Simulation summary

1. clean Si(111)-2×2 with adatoms, reaction H2O(g) → OH* + H* (dissociative adsorption; OH goes to the Si adatom and H to the Si rest atom) at an adatom and the nearest rest atom (bare Si and bare Si), 1.54 nm² cell: transition-state theory on HSE06-D3(BJ)//r2SCAN+rVV10 (remark: r2SCAN+rVV10 missed its lab check on barriers) lg(k/s⁻¹) for passage over the barrier from the adsorbed state at 800 °C 11.0